| compound | symmetry | system | method | isotropic part of the surface stress tensor (positive for tension) [N/m] |
|---|---|---|---|---|
| Ta2Au | P42/mnm | (001) surface, ending in half a plane of Ta over Ta6Au5 | r2SCAN meta-GGA | 3.0 |